Relaxed structures from a DFT study of these cases:
- a 2-atom Pd cluster on bare GaAs(110)
- a single Pd adatom on bare GaAs(110)
- a 3-atom Pd cluster on bare GaAs(110)
- a 4-atom Pd cluster on bare GaAs(110)
- a 5-atom Pd cluster on bare GaAs(110)
- a 6-atom Pd cluster on bare GaAs(110)

They can include metastable forms and reference structures, such as a clean host or a free molecule. Learned potentials proposed many of the starting structures, and made any amorphous part.

A slab (As30Ga30Pd), relaxed in r2SCAN+rVV10 with the first 24 atoms held:
61
Lattice="11.9803 0 0 0 11.2952 0 0 0 27" pbc="T T F"
As 1.997 1.584 2
As 5.99 1.584 2
As 9.984 1.584 2
As 1.997 7.231 2
As 5.99 7.231 2
As 9.984 7.231 2
Ga 0 0.396 2.671
Ga 3.993 0.396 2.671
Ga 7.987 0.396 2.671
Ga 0 6.044 2.671
Ga 3.993 6.044 2.671
Ga 7.987 6.044 2.671
Ga 1.997 2.787 4.159
Ga 5.99 2.787 4.159
Ga 9.984 2.787 4.159
As 0 4.21 4.238
As 3.993 4.21 4.238
As 7.987 4.21 4.238
Ga 1.997 8.434 4.159
Ga 5.99 8.434 4.159
Ga 9.984 8.434 4.159
As 0 9.858 4.238
As 3.993 9.858 4.238
As 7.987 9.858 4.238
As 1.99 1.419 6.23
As 5.99 1.376 6.178
As 9.99 1.419 6.23
Ga 0 5.657 6.234
Ga 3.987 5.667 6.222
Ga 7.993 5.667 6.222
As 1.996 7.101 6.243
As 5.99 7.086 6.241
As 9.985 7.101 6.243
Ga 0 11.278 6.236
Ga 3.975 11.265 6.248
Ga 8.005 11.265 6.248
Ga 5.99 2.766 8.162
As 0 4.21 8.22
As 3.953 4.21 8.177
As 8.027 4.21 8.176
As 0 9.859 8.246
Ga 1.984 2.772 8.299
Ga 9.997 2.772 8.299
Ga 2.011 8.448 8.332
Ga 5.99 8.383 8.349
Ga 9.969 8.448 8.333
As 4.019 9.874 8.277
As 7.962 9.873 8.277
Ga 0 0.404 9.807
Ga 3.992 0.463 9.812
Ga 7.989 0.463 9.812
Ga 0 6.029 9.801
Ga 3.928 5.98 9.929
Ga 8.052 5.979 9.928
Pd 5.989 4.618 9.976
As 5.99 1.708 10.425
As 1.98 1.616 10.481
As 10 1.617 10.481
As 1.968 7.238 10.495
As 5.99 7.234 10.549
As 10.011 7.238 10.495

A slab (As30Ga30Pd), relaxed in r2SCAN+rVV10 with the first 24 atoms held:
61
Lattice="11.9803 0 0 0 11.2952 0 0 0 27" pbc="T T F"
As 1.997 1.584 2
As 5.99 1.584 2
As 9.984 1.584 2
As 1.997 7.231 2
As 5.99 7.231 2
As 9.984 7.231 2
Ga 0 0.396 2.671
Ga 3.993 0.396 2.671
Ga 7.987 0.396 2.671
Ga 0 6.044 2.671
Ga 3.993 6.044 2.671
Ga 7.987 6.044 2.671
Ga 1.997 2.787 4.159
Ga 5.99 2.787 4.159
Ga 9.984 2.787 4.159
As 0 4.21 4.238
As 3.993 4.21 4.238
As 7.987 4.21 4.238
Ga 1.997 8.434 4.159
Ga 5.99 8.434 4.159
Ga 9.984 8.434 4.159
As 0 9.858 4.238
As 3.993 9.858 4.238
As 7.987 9.858 4.238
Ga 0.004 0.017 6.224
Ga 3.993 0.008 6.235
Ga 7.982 0.017 6.224
As 1.997 1.45 6.242
As 5.989 1.45 6.242
As 9.983 1.438 6.241
Ga 0.018 5.62 6.245
Ga 3.993 5.633 6.234
Ga 7.968 5.62 6.245
As 9.983 7.026 6.179
As 2.002 7.069 6.231
As 5.984 7.069 6.232
As 3.994 4.212 8.242
Ga 9.984 8.406 8.173
As 0.039 9.857 8.182
As 3.994 9.855 8.222
As 7.948 9.857 8.182
Ga 9.984 2.74 8.345
Ga 1.985 2.8 8.327
Ga 6.003 2.8 8.327
As 8.01 4.224 8.27
As 11.958 4.224 8.27
Ga 2.009 8.418 8.305
Ga 5.979 8.418 8.304
Ga 3.995 0.383 9.799
Ga 3.994 6.048 9.807
Ga 0.004 6.101 9.81
Ga 7.984 6.101 9.81
Ga 0.071 0.347 9.928
Ga 7.918 0.346 9.929
Pd 9.985 10.301 9.945
As 9.984 7.337 10.428
As 2.031 1.599 10.494
As 5.958 1.599 10.495
As 9.985 1.602 10.547
As 2.012 7.258 10.483
As 5.976 7.258 10.483

A slab (As30Ga30Pd), relaxed in PBEsol with the first 24 atoms held:
61
Lattice="11.9803 0 0 0 11.2952 0 0 0 27" pbc="T T F"
As 1.997 1.584 2
As 5.99 1.584 2
As 9.984 1.584 2
As 1.997 7.231 2
As 5.99 7.231 2
As 9.984 7.231 2
Ga 0 0.396 2.671
Ga 3.993 0.396 2.671
Ga 7.987 0.396 2.671
Ga 0 6.044 2.671
Ga 3.993 6.044 2.671
Ga 7.987 6.044 2.671
Ga 1.997 2.787 4.159
Ga 5.99 2.787 4.159
Ga 9.984 2.787 4.159
As 0 4.21 4.238
As 3.993 4.21 4.238
As 7.987 4.21 4.238
Ga 1.997 8.434 4.159
Ga 5.99 8.434 4.159
Ga 9.984 8.434 4.159
As 0 9.858 4.238
As 3.993 9.858 4.238
As 7.987 9.858 4.238
As 1.99 1.423 6.235
As 5.99 1.365 6.167
As 9.99 1.423 6.235
Ga 0 5.663 6.237
Ga 3.987 5.675 6.221
Ga 7.993 5.675 6.221
As 5.99 7.096 6.249
Ga 0 11.279 6.24
As 1.996 7.11 6.25
As 9.984 7.11 6.25
Ga 3.971 11.26 6.256
Ga 8.009 11.261 6.256
Ga 5.99 2.757 8.147
As 0 4.209 8.222
As 3.955 4.206 8.175
As 8.025 4.206 8.175
Ga 1.983 2.764 8.312
Ga 9.998 2.764 8.312
Ga 2.016 8.45 8.347
Ga 9.964 8.45 8.347
As 0 9.859 8.252
As 4.027 9.88 8.298
As 7.953 9.88 8.298
Ga 5.99 8.37 8.376
Ga 0 0.415 9.805
Ga 3.998 0.496 9.813
Ga 7.982 0.496 9.813
Ga 0 6.041 9.794
Pd 5.99 4.627 9.934
Ga 3.916 5.976 9.927
Ga 8.064 5.975 9.927
As 5.99 1.769 10.437
As 1.976 1.632 10.505
As 10.005 1.632 10.505
As 1.967 7.249 10.516
As 10.013 7.248 10.516
As 5.99 7.205 10.575

A slab (As30Ga30Pd), relaxed in rev-vdW-DF2 with the first 24 atoms held:
61
Lattice="11.9803 0 0 0 11.2952 0 0 0 27" pbc="T T F"
As 1.997 1.584 2
As 5.99 1.584 2
As 9.984 1.584 2
As 1.997 7.231 2
As 5.99 7.231 2
As 9.984 7.231 2
Ga 0 0.396 2.671
Ga 3.993 0.396 2.671
Ga 7.987 0.396 2.671
Ga 0 6.044 2.671
Ga 3.993 6.044 2.671
Ga 7.987 6.044 2.671
Ga 1.997 2.787 4.159
Ga 5.99 2.787 4.159
Ga 9.984 2.787 4.159
As 0 4.21 4.238
As 3.993 4.21 4.238
As 7.987 4.21 4.238
Ga 1.997 8.434 4.159
Ga 5.99 8.434 4.159
Ga 9.984 8.434 4.159
As 0 9.858 4.238
As 3.993 9.858 4.238
As 7.987 9.858 4.238
As 5.99 1.378 6.213
As 1.991 1.431 6.277
As 9.989 1.431 6.277
Ga 0 5.652 6.275
Ga 3.989 5.66 6.264
Ga 7.991 5.66 6.264
As 1.997 7.115 6.29
As 5.99 7.103 6.289
As 9.984 7.115 6.29
Ga 0 11.271 6.276
Ga 3.972 11.252 6.292
Ga 8.008 11.252 6.292
Ga 5.99 2.751 8.24
As 0 4.217 8.297
As 3.957 4.218 8.261
As 8.023 4.218 8.261
As 0 9.868 8.323
Ga 1.985 2.753 8.397
Ga 9.995 2.753 8.397
Ga 2.014 8.435 8.431
Ga 9.966 8.435 8.431
As 4.026 9.883 8.363
As 7.954 9.883 8.363
Ga 5.99 8.355 8.461
Ga 0 0.397 9.948
Ga 0 6.023 9.94
Ga 3.989 0.471 9.95
Ga 7.991 0.471 9.95
Pd 5.99 4.597 10.13
Ga 3.911 5.962 10.084
Ga 8.069 5.961 10.084
As 1.975 1.652 10.642
As 10.005 1.653 10.642
As 5.99 1.761 10.564
As 5.99 7.236 10.705
As 1.963 7.274 10.656
As 10.017 7.273 10.656

A slab (As30Ga30Pd2), relaxed in r2SCAN+rVV10 with the first 24 atoms held:
62
Lattice="11.9803 0 0 0 11.2952 0 0 0 27" pbc="T T F"
As 1.997 1.584 2
As 5.99 1.584 2
As 9.984 1.584 2
As 1.997 7.231 2
As 5.99 7.231 2
As 9.984 7.231 2
Ga 0 0.396 2.671
Ga 3.993 0.396 2.671
Ga 7.987 0.396 2.671
Ga 0 6.044 2.671
Ga 3.993 6.044 2.671
Ga 7.987 6.044 2.671
Ga 1.997 2.787 4.159
Ga 5.99 2.787 4.159
Ga 9.984 2.787 4.159
As 0 4.21 4.238
As 3.993 4.21 4.238
As 7.987 4.21 4.238
Ga 1.997 8.434 4.159
Ga 5.99 8.434 4.159
Ga 9.984 8.434 4.159
As 0 9.858 4.238
As 3.993 9.858 4.238
As 7.987 9.858 4.238
Ga 3.95 0.049 6.166
As 1.955 1.441 6.234
As 5.994 1.43 6.223
As 9.965 1.412 6.24
Ga 4.015 5.646 6.242
Ga 8.006 5.65 6.222
Ga 11.971 5.647 6.227
As 2.006 7.065 6.234
As 6.008 7.075 6.245
As 9.989 7.096 6.246
Ga 11.967 11.28 6.231
Ga 7.965 11.256 6.263
As 0.018 4.215 8.206
As 4.011 4.166 8.182
As 8.011 4.221 8.207
As 11.925 9.865 8.236
As 4.4 10.221 8.243
Ga 2.004 2.772 8.313
Ga 6.028 2.786 8.299
Ga 10.006 2.793 8.294
Ga 1.871 8.318 8.333
As 7.999 9.837 8.3
Ga 6.05 8.34 8.369
Ga 9.975 8.403 8.361
Pd 2.114 10.56 9.604
Pd 3.861 8.326 9.683
Ga 8.011 0.419 9.839
Ga 0.011 6.018 9.809
Ga 8.018 6.018 9.82
Ga 11.957 0.425 9.941
Ga 4.167 0.603 10.016
Ga 4.014 5.767 9.967
As 9.987 1.648 10.494
As 10.004 7.213 10.507
As 2.017 1.741 10.558
As 6.16 1.79 10.577
As 5.987 7.033 10.661
As 2.021 6.932 10.773

A slab (As30Ga30Pd2), relaxed in r2SCAN+rVV10 with the first 24 atoms held:
62
Lattice="11.9803 0 0 0 11.2952 0 0 0 27" pbc="T T F"
As 1.997 1.584 2
As 5.99 1.584 2
As 9.984 1.584 2
As 1.997 7.231 2
As 5.99 7.231 2
As 9.984 7.231 2
Ga 0 0.396 2.671
Ga 3.993 0.396 2.671
Ga 7.987 0.396 2.671
Ga 0 6.044 2.671
Ga 3.993 6.044 2.671
Ga 7.987 6.044 2.671
Ga 1.997 2.787 4.159
Ga 5.99 2.787 4.159
Ga 9.984 2.787 4.159
As 0 4.21 4.238
As 3.993 4.21 4.238
As 7.987 4.21 4.238
Ga 1.997 8.434 4.159
Ga 5.99 8.434 4.159
Ga 9.984 8.434 4.159
As 0 9.858 4.238
As 3.993 9.858 4.238
As 7.987 9.858 4.238
Ga 7.973 5.784 6.149
As 10.001 1.339 6.155
As 1.996 1.401 6.229
As 5.971 1.358 6.224
Ga 0.013 5.675 6.221
Ga 3.976 5.667 6.227
As 10.007 7.123 6.248
As 1.995 7.125 6.257
As 5.957 7.135 6.253
Ga 0.022 11.23 6.263
Ga 3.969 11.239 6.255
Ga 7.989 11.237 6.27
As 8.008 4.163 7.958
Ga 10.026 2.749 8.112
Ga 5.927 2.826 8.162
As 0.035 4.209 8.168
As 3.949 4.222 8.209
Ga 1.993 2.765 8.284
As 4.004 9.872 8.295
As 8.018 9.887 8.318
As 11.947 9.866 8.321
Ga 1.983 8.45 8.379
Ga 9.966 8.357 8.408
Ga 6.015 8.453 8.37
Ga 4.065 0.444 9.85
Ga 0.067 0.485 9.833
Ga 3.984 6.028 9.819
Ga 7.872 5.763 9.938
Ga 0.01 5.93 9.946
Ga 7.994 0.407 9.973
Pd 7.285 3.165 10.136
Pd 9.965 4.418 10.126
As 10.014 1.718 10.411
As 2.065 1.662 10.483
As 1.987 7.191 10.511
As 5.992 7.176 10.484
As 9.915 7.108 10.559
As 6.011 1.292 11

A slab (As30Ga30Pd2), relaxed in r2SCAN+rVV10 with the first 24 atoms held:
62
Lattice="11.9803 0 0 0 11.2952 0 0 0 27" pbc="T T F"
As 1.997 1.584 2
As 5.99 1.584 2
As 9.984 1.584 2
As 1.997 7.231 2
As 5.99 7.231 2
As 9.984 7.231 2
Ga 0 0.396 2.671
Ga 3.993 0.396 2.671
Ga 7.987 0.396 2.671
Ga 0 6.044 2.671
Ga 3.993 6.044 2.671
Ga 7.987 6.044 2.671
Ga 1.997 2.787 4.159
Ga 5.99 2.787 4.159
Ga 9.984 2.787 4.159
As 0 4.21 4.238
As 3.993 4.21 4.238
As 7.987 4.21 4.238
Ga 1.997 8.434 4.159
Ga 5.99 8.434 4.159
Ga 9.984 8.434 4.159
As 0 9.858 4.238
As 3.993 9.858 4.238
As 7.987 9.858 4.238
As 1.991 1.428 6.241
As 5.98 1.359 6.168
As 9.985 1.427 6.23
Ga 0.008 5.654 6.233
Ga 3.99 5.668 6.231
Ga 8.009 5.662 6.219
As 1.998 7.102 6.245
As 6.003 7.074 6.238
As 9.993 7.098 6.236
Ga 0 11.284 6.238
Ga 8.008 11.27 6.239
Ga 3.963 11.252 6.253
Ga 5.988 2.742 8.142
As 3.959 4.223 8.193
As 7.988 4.211 8.173
As 11.972 4.214 8.219
As 11.979 9.863 8.243
Ga 1.988 2.789 8.315
Ga 9.983 2.794 8.291
Ga 6.034 8.393 8.321
Ga 9.971 8.441 8.321
As 4.019 9.842 8.278
As 7.984 9.888 8.265
Ga 1.994 8.431 8.352
Ga 3.979 0.436 9.8
Ga 11.975 0.408 9.802
Ga 7.99 0.46 9.823
Ga 11.905 6.041 9.792
Ga 7.973 5.851 9.994
Ga 3.903 6.033 9.964
Pd 5.702 4.327 10.086
As 5.973 1.662 10.438
As 1.983 1.608 10.483
As 9.996 1.632 10.472
As 1.887 7.226 10.505
As 9.919 7.221 10.457
As 5.745 7.525 10.639
Pd 6.692 5.851 11.998

A slab (As30Ga30Pd2), relaxed in r2SCAN+rVV10 with the first 24 atoms held:
62
Lattice="11.9803 0 0 0 11.2952 0 0 0 27" pbc="T T F"
As 1.997 1.584 2
As 5.99 1.584 2
As 9.984 1.584 2
As 1.997 7.231 2
As 5.99 7.231 2
As 9.984 7.231 2
Ga 0 0.396 2.671
Ga 3.993 0.396 2.671
Ga 7.987 0.396 2.671
Ga 0 6.044 2.671
Ga 3.993 6.044 2.671
Ga 7.987 6.044 2.671
Ga 1.997 2.787 4.159
Ga 5.99 2.787 4.159
Ga 9.984 2.787 4.159
As 0 4.21 4.238
As 3.993 4.21 4.238
As 7.987 4.21 4.238
Ga 1.997 8.434 4.159
Ga 5.99 8.434 4.159
Ga 9.984 8.434 4.159
As 0 9.858 4.238
As 3.993 9.858 4.238
As 7.987 9.858 4.238
Ga 3.983 0.077 6.148
Ga 11.96 0.006 6.226
As 1.966 1.439 6.239
As 6.018 1.437 6.231
As 9.966 1.431 6.243
Ga 7.989 5.646 6.231
Ga 11.95 5.633 6.245
As 1.997 7.039 6.198
As 5.995 7.079 6.25
As 9.977 7.088 6.239
Ga 4.021 5.633 6.251
Ga 7.981 11.25 6.267
Ga 2.001 8.57 8.077
As 0.03 4.238 8.248
As 4.001 4.17 8.202
As 8.002 4.224 8.223
As 11.909 9.892 8.229
As 4.208 10.061 8.187
Ga 1.996 2.768 8.319
Ga 6.01 2.787 8.309
Ga 10.006 2.816 8.302
Ga 9.978 8.392 8.349
As 7.974 9.813 8.287
Ga 5.991 8.327 8.39
Ga 7.983 0.393 9.814
Ga 8.073 6.027 9.835
Pd 3.652 8.234 9.777
Pd 1.998 10.503 9.816
Ga 0.135 6.035 9.897
Ga 4.087 0.503 9.973
Ga 11.903 0.458 9.959
Ga 4.031 5.716 10.047
As 6.082 1.692 10.535
As 9.925 1.659 10.494
As 10.066 7.221 10.501
As 1.994 1.729 10.565
As 6.015 7.057 10.607
As 2.112 6.765 11.066

A slab (As30Ga30Pd2), relaxed in PBEsol with the first 24 atoms held:
62
Lattice="11.9803 0 0 0 11.2952 0 0 0 27" pbc="T T F"
As 1.997 1.584 2
As 5.99 1.584 2
As 9.984 1.584 2
As 1.997 7.231 2
As 5.99 7.231 2
As 9.984 7.231 2
Ga 0 0.396 2.671
Ga 3.993 0.396 2.671
Ga 7.987 0.396 2.671
Ga 0 6.044 2.671
Ga 3.993 6.044 2.671
Ga 7.987 6.044 2.671
Ga 1.997 2.787 4.159
Ga 5.99 2.787 4.159
Ga 9.984 2.787 4.159
As 0 4.21 4.238
As 3.993 4.21 4.238
As 7.987 4.21 4.238
Ga 1.997 8.434 4.159
Ga 5.99 8.434 4.159
Ga 9.984 8.434 4.159
As 0 9.858 4.238
As 3.993 9.858 4.238
As 7.987 9.858 4.238
Ga 3.933 0.04 6.181
As 1.948 1.45 6.238
As 5.982 1.433 6.226
As 9.959 1.422 6.247
Ga 4.013 5.643 6.243
Ga 8.019 5.649 6.223
Ga 0.001 5.653 6.23
As 2.014 7.076 6.239
As 6.014 7.065 6.24
Ga 11.961 11.287 6.227
As 9.996 7.103 6.252
Ga 7.956 11.263 6.264
As 0.024 4.227 8.221
As 4.008 4.158 8.187
As 8.013 4.229 8.219
As 11.935 9.863 8.227
Ga 1.998 2.76 8.335
Ga 6.033 2.783 8.304
Ga 10.01 2.796 8.312
As 7.989 9.837 8.298
As 4.503 10.266 8.269
Ga 1.873 8.305 8.358
Ga 6.071 8.288 8.377
Ga 9.974 8.408 8.372
Pd 2.168 10.612 9.482
Pd 3.9 8.366 9.681
Ga 8.012 0.432 9.828
Ga 8.009 6.046 9.82
Ga 0.009 6.064 9.8
Ga 11.961 0.408 9.913
Ga 4.194 0.643 10.04
Ga 4.005 5.785 9.952
As 10 1.644 10.511
As 9.997 7.244 10.532
As 2.005 1.717 10.577
As 6.189 1.831 10.604
As 5.962 7.052 10.685
As 2.036 7.002 10.752

A slab (As30Ga30Pd2), relaxed in rev-vdW-DF2 with the first 24 atoms held:
62
Lattice="11.9803 0 0 0 11.2952 0 0 0 27" pbc="T T F"
As 1.997 1.584 2
As 5.99 1.584 2
As 9.984 1.584 2
As 1.997 7.231 2
As 5.99 7.231 2
As 9.984 7.231 2
Ga 0 0.396 2.671
Ga 3.993 0.396 2.671
Ga 7.987 0.396 2.671
Ga 0 6.044 2.671
Ga 3.993 6.044 2.671
Ga 7.987 6.044 2.671
Ga 1.997 2.787 4.159
Ga 5.99 2.787 4.159
Ga 9.984 2.787 4.159
As 0 4.21 4.238
As 3.993 4.21 4.238
As 7.987 4.21 4.238
Ga 1.997 8.434 4.159
Ga 5.99 8.434 4.159
Ga 9.984 8.434 4.159
As 0 9.858 4.238
As 3.993 9.858 4.238
As 7.987 9.858 4.238
Ga 3.931 0.026 6.218
As 5.981 1.435 6.271
As 9.963 1.423 6.286
As 1.95 1.461 6.283
Ga 4.02 5.629 6.289
Ga 8.011 5.644 6.26
Ga 11.978 5.643 6.267
As 2.019 7.079 6.274
As 6.008 7.087 6.289
As 9.993 7.111 6.29
Ga 7.959 11.25 6.303
Ga 11.968 11.273 6.27
As 0.025 4.229 8.286
As 4.007 4.175 8.276
As 8.011 4.23 8.282
As 11.931 9.88 8.314
Ga 2.003 2.748 8.423
Ga 6.026 2.769 8.393
Ga 10.01 2.781 8.389
Ga 1.884 8.32 8.413
As 7.995 9.842 8.376
As 4.441 10.256 8.351
Ga 6.058 8.3 8.468
Ga 9.98 8.387 8.457
Pd 2.126 10.584 9.721
Pd 3.872 8.338 9.795
Ga 0.021 6.034 9.933
Ga 8.008 0.415 9.975
Ga 8.022 6.014 9.952
Ga 11.938 0.407 10.105
Ga 4.014 5.74 10.135
Ga 4.18 0.613 10.195
As 9.979 1.689 10.651
As 2.003 1.765 10.717
As 6.176 1.838 10.735
As 10.006 7.248 10.663
As 5.982 7.052 10.836
As 2.035 6.969 10.949

A slab (As30Ga30Pd2), relaxed in PBEsol with the first 24 atoms held:
62
Lattice="11.9803 0 0 0 11.2952 0 0 0 27" pbc="T T F"
As 1.997 1.584 2
As 5.99 1.584 2
As 9.984 1.584 2
As 1.997 7.231 2
As 5.99 7.231 2
As 9.984 7.231 2
Ga 0 0.396 2.671
Ga 3.993 0.396 2.671
Ga 7.987 0.396 2.671
Ga 0 6.044 2.671
Ga 3.993 6.044 2.671
Ga 7.987 6.044 2.671
Ga 1.997 2.787 4.159
Ga 5.99 2.787 4.159
Ga 9.984 2.787 4.159
As 0 4.21 4.238
As 3.993 4.21 4.238
As 7.987 4.21 4.238
Ga 1.997 8.434 4.159
Ga 5.99 8.434 4.159
Ga 9.984 8.434 4.159
As 0 9.858 4.238
As 3.993 9.858 4.238
As 7.987 9.858 4.238
As 5.977 1.348 6.158
As 1.99 1.432 6.248
As 9.985 1.433 6.235
Ga 0.009 5.66 6.237
Ga 3.989 5.673 6.233
Ga 8.012 5.667 6.219
As 6.003 7.078 6.241
As 9.994 7.107 6.243
Ga 8.01 11.269 6.245
Ga 11.979 11.287 6.242
As 1.998 7.111 6.252
Ga 3.957 11.246 6.264
Ga 5.99 2.73 8.131
As 3.962 4.219 8.198
As 7.984 4.209 8.174
As 11.972 4.215 8.224
As 11.979 9.861 8.248
Ga 1.986 2.782 8.33
Ga 9.985 2.79 8.304
Ga 6.037 8.379 8.34
Ga 9.966 8.444 8.336
As 4.025 9.841 8.301
As 7.976 9.897 8.283
Ga 1.996 8.427 8.368
Ga 11.975 0.418 9.8
Ga 3.98 0.466 9.796
Ga 7.984 0.494 9.823
Ga 11.894 6.056 9.788
Ga 7.966 5.854 9.993
Ga 3.893 6.032 9.968
Pd 5.713 4.337 10.056
As 1.976 1.621 10.507
As 10.001 1.647 10.494
As 5.967 1.718 10.452
As 1.879 7.234 10.527
As 9.905 7.232 10.479
As 5.718 7.541 10.672
Pd 6.656 5.846 11.981

A slab (As30Ga30Pd2), relaxed in rev-vdW-DF2 with the first 24 atoms held:
62
Lattice="11.9803 0 0 0 11.2952 0 0 0 27" pbc="T T F"
As 1.997 1.584 2
As 5.99 1.584 2
As 9.984 1.584 2
As 1.997 7.231 2
As 5.99 7.231 2
As 9.984 7.231 2
Ga 0 0.396 2.671
Ga 3.993 0.396 2.671
Ga 7.987 0.396 2.671
Ga 0 6.044 2.671
Ga 3.993 6.044 2.671
Ga 7.987 6.044 2.671
Ga 1.997 2.787 4.159
Ga 5.99 2.787 4.159
Ga 9.984 2.787 4.159
As 0 4.21 4.238
As 3.993 4.21 4.238
As 7.987 4.21 4.238
Ga 1.997 8.434 4.159
Ga 5.99 8.434 4.159
Ga 9.984 8.434 4.159
As 0 9.858 4.238
As 3.993 9.858 4.238
As 7.987 9.858 4.238
As 5.976 1.368 6.21
As 1.992 1.443 6.29
As 9.983 1.442 6.275
Ga 0.009 5.646 6.275
Ga 3.991 5.656 6.277
Ga 8.011 5.652 6.261
As 1.999 7.113 6.292
As 6.003 7.085 6.282
As 9.994 7.11 6.28
Ga 3.96 11.239 6.299
Ga -0.001 11.281 6.277
Ga 8.007 11.263 6.28
Ga 5.983 2.724 8.24
As 3.963 4.235 8.293
As 7.98 4.217 8.257
As 11.971 4.222 8.299
As 7.98 9.898 8.343
As 11.977 9.872 8.316
Ga 1.988 2.771 8.419
Ga 9.981 2.776 8.39
Ga 1.989 8.412 8.449
Ga 6.039 8.365 8.425
Ga 9.969 8.427 8.412
As 4.02 9.84 8.36
Ga 3.968 0.428 9.935
Ga 11.973 0.399 9.943
Ga 11.891 6.038 9.932
Ga 7.995 0.457 9.963
Ga 7.961 5.845 10.13
Ga 3.893 6.045 10.123
Pd 5.694 4.325 10.24
As 1.976 1.636 10.647
As 5.966 1.686 10.588
As 9.999 1.664 10.632
As 9.9 7.255 10.609
As 1.868 7.265 10.667
As 5.73 7.587 10.81
Pd 6.666 5.875 12.161

A slab (As30Ga30Pd3), relaxed in r2SCAN+rVV10 with the first 24 atoms held:
63
Lattice="11.9803 0 0 0 11.2952 0 0 0 27" pbc="T T F"
As 1.997 1.584 2
As 5.99 1.584 2
As 9.984 1.584 2
As 1.997 7.231 2
As 5.99 7.231 2
As 9.984 7.231 2
Ga 0 0.396 2.671
Ga 3.993 0.396 2.671
Ga 7.987 0.396 2.671
Ga 0 6.044 2.671
Ga 3.993 6.044 2.671
Ga 7.987 6.044 2.671
Ga 1.997 2.787 4.159
Ga 5.99 2.787 4.159
Ga 9.984 2.787 4.159
As 0 4.21 4.238
As 3.993 4.21 4.238
As 7.987 4.21 4.238
Ga 1.997 8.434 4.159
Ga 5.99 8.434 4.159
Ga 9.984 8.434 4.159
As 0 9.858 4.238
As 3.993 9.858 4.238
As 7.987 9.858 4.238
Ga 7.991 0.132 6.137
As 2.001 1.409 6.239
As 5.952 1.455 6.245
As 10.026 1.458 6.244
Ga 0.012 5.637 6.223
Ga 3.98 5.638 6.221
Ga 7.989 5.644 6.235
As 5.979 7.046 6.239
As 1.995 7.076 6.235
Ga 0 11.267 6.244
Ga 4 11.262 6.247
As 9.995 7.056 6.25
As 7.973 9.853 7.951
As 0.009 4.216 8.215
As 3.985 4.225 8.218
As 7.984 4.194 8.196
As 0.034 9.813 8.226
As 3.957 9.806 8.224
Ga 1.999 2.785 8.294
Ga 5.979 2.799 8.322
Ga 9.988 2.8 8.322
Ga 5.964 8.291 8.364
Ga 10.002 8.304 8.366
Ga 1.994 8.361 8.355
Pd 6.11 10.627 9.596
Pd 9.851 10.638 9.592
Ga 0.009 6.013 9.827
Ga 3.965 6.019 9.831
Ga 3.894 0.336 9.916
Ga 0.088 0.36 9.9
Pd 7.994 8.4 9.928
Ga 7.978 5.789 10
Ga 7.979 0.722 10.234
As 1.998 1.646 10.514
As 1.987 7.22 10.524
As 5.835 1.795 10.587
As 10.124 1.798 10.591
As 5.985 6.981 10.739
As 9.976 6.974 10.743

A slab (As30Ga30Pd3), relaxed in r2SCAN+rVV10 with the first 24 atoms held:
63
Lattice="11.9803 0 0 0 11.2952 0 0 0 27" pbc="T T F"
As 1.997 1.584 2
As 5.99 1.584 2
As 9.984 1.584 2
As 1.997 7.231 2
As 5.99 7.231 2
As 9.984 7.231 2
Ga 0 0.396 2.671
Ga 3.993 0.396 2.671
Ga 7.987 0.396 2.671
Ga 0 6.044 2.671
Ga 3.993 6.044 2.671
Ga 7.987 6.044 2.671
Ga 1.997 2.787 4.159
Ga 5.99 2.787 4.159
Ga 9.984 2.787 4.159
As 0 4.21 4.238
As 3.993 4.21 4.238
As 7.987 4.21 4.238
Ga 1.997 8.434 4.159
Ga 5.99 8.434 4.159
Ga 9.984 8.434 4.159
As 0 9.858 4.238
As 3.993 9.858 4.238
As 7.987 9.858 4.238
Ga 0.007 0.023 6.225
Ga 3.991 0.061 6.212
As 6.017 1.462 6.245
Ga 3.994 5.632 6.239
Ga 8.003 5.627 6.235
Ga 11.952 5.617 6.237
As 1.969 7.024 6.193
As 6.01 7.037 6.216
As 9.983 7.085 6.247
Ga 8.006 11.292 6.239
As 1.99 1.465 6.266
As 9.984 1.453 6.25
As 3.959 9.719 8.016
As 0 9.889 8.21
Ga 9.984 2.793 8.341
As 3.961 4.245 8.267
As 11.979 4.222 8.257
As 7.999 4.263 8.282
Ga 1.937 8.337 8.254
Ga 6.049 8.401 8.26
Ga 10.014 8.426 8.337
As 8.028 9.872 8.26
Ga 1.994 2.769 8.382
Ga 5.986 2.902 8.445
Pd 5.763 0.442 8.667
Ga 3.936 6.072 9.849
Pd 2.174 10.551 9.772
Ga 7.975 0.415 9.932
Ga 11.939 0.375 9.944
Ga 11.952 6.042 9.851
Ga 7.986 6.106 9.869
Pd 4.913 9.613 10.276
Ga 4.061 0.645 10.525
As 9.981 1.62 10.522
As 5.933 7.237 10.542
As 1.952 7.288 10.499
As 9.987 7.285 10.524
As 1.884 1.78 10.659
As 6.148 1.858 10.839
